[ωB97X-D3(BJ)] gaseous SiFBrI2, name: bromofluorodiiodosilane: angle F-Si-I = 108 degrees, bond angle ∠(I–Si–I) = 111 degrees